Computed values

Calculations on YNbN2O (Ima2, #46) with MACE-MPA-0+D3(BJ) (machine-learned potential) yield a Debye temperature (elastic) of 486.5 K.
Calculations on Sc2BiSe (C2/m, #12) with HSE06 hybrid DFT yield a Debye temperature (elastic) of 301.1 K.
With GGA-PBEsol, we obtain for ScCuB (Cmcm, #63) a Debye temperature (elastic) of 595.9 K.
With GGA-PBEsol, we obtain for Ca2Sc3Se6 (C2/m) a Debye temperature (elastic) of 332.2 K.
Calculations on Rh2NiPtGe2 (P-4m2, #115) with PET-OMat-S (machine-learned potential) yield a Debye temperature (elastic) of 315.3 K.